Simulation summary

tetragonal VNiGa in #107, cell parameters taken from VRuGa by HSE03 -> calculated band gap Eg 0.00 eV
tetragonal Sc3Au2Cu in #123 by LDA -> calculated band gap Eg 0.00 eV